First-principles data

In2Ga4NP4As [P1], +0.5% biaxial strain in the (100) plane by PBEsol → calculated electronic band gap 0.19 eV
wurtzite CdS [P63mc] by PBEsol → calculated electronic band gap 1.08 eV; vs experiment: band gap = 2.45 eV (wurtzite)